Calculated properties

| Formula | Theory | Remark | Segregation energy from its most stable site in bulk Mo (negative if bound) [eV] |
|---|---|---|---|
| Si diffusion along the Σ7 (321)[-111] symmetric tilt grain boundary in bcc Mo | DFT-r2SCAN | this method missed its lab check | -1.01 |